Calculated properties

compound & symmetry & case & functional & relative volume variation [%] \\
\hline
CS2 & P42/mnm & at 3 GPa & HSE06+D3 & -29.33 \\